First-principles data

According to DFT (LDA), pyrite copper ditelluride has a magnetization M of 0.00 μB/atom.

According to PBE0, ilmenite-type LiTaO3 (R-3) has a magnetization M of 0.00 μB/atom.

According to r2SCAN+rVV10, Zr₂S₃ (#148) has a magnetization M of 0.00 μB/atom.

At the r2SCAN+rVV10 level, Mg₃VS₄ (#123) shows a magnetization M of 0.00 μB/atom.

According to DFT-HSE06, AuGaTe₂ (#122) has a magnetization M of 0.00 μB/atom.

At the DFT-r2SCAN level, Pb2ScSbO6 (Pa-3) shows a magnetization M of 0.00 μB/atom.

According to r2SCAN+rVV10, Li₂PbSnTe₃ (#166) has a magnetization M of 0.00 μB/atom.

At the r2SCAN+rVV10 level, IrBe2 (Cmcm) shows a magnetization M of 0.00 μB/atom.